Within ωB97M-V/SMD//B3LYP-D4 with no outer waters, aqueous-phase [Sc(HO₂)(H₂O)₅]2+ (distorted pentagonal bipyramidal, singlet, ligand bound by 1 O and 1 OH, protonated at coordinated O; ligand, in any protonation state: peroxide) is found to have a Sc–O(ligand) Wiberg bond index of 0.63, a Wiberg bond order from Sc to the ligand's OH of 0.30, a Sc–O_w Wiberg bond index (min) of 0.30 and a max. WBI(Sc–OH2) of 0.36.